According to HSE12s+SOC, the (001) surface plane of MgZrSb in I4/mmm (22.1 Å thick) has a DOS within ~0.2 eV of EF of 0.465 states/eV per atom.
At the MACE-MPA-0 (machine-learned potential) level, the (001) surface plane of perovskite calcium metaplumbate (5.7 Å thick) shows a surface energy per unit area of 0.85 J/m2.
At the AM05 level, a neutral missing Ca atom in CaLa₂Zn in P4/mmm (periodic cell with 32 atoms) shows a DOS within ~0.4 eV of EF of 1.252 states/eV per atom.
According to r2SCAN, the (100) surface plane of MoAl in P4/nmm (6.4 Å thick) has a workfunction of 3.98 eV.
At the HSE06 level, ordered Sn₀.₅Ge₀.₅Se in P2₁/c shows a computed largest energy gap near the Fermi level of 1.263 eV and a computed gap between the highest occupied and lowest unoccupied levels of 1.263 eV.
At the LDA level, the (100) surface plane of BaBiS₂F in P4/nmm (10.5 Å thick) shows an E_vac − E_VBM of 4.73 eV.
According to HISS, Ca2Pd3Sb2 in C2/m has a computed VBM–CBM gap of 0.00 eV.
According to PET-OMat-S (machine-learned potential), the (100) surface plane of Ba₆Mg₂In in Fmmm (12.1 Å thick) has a surface energy per unit area of 0.27 J/m2.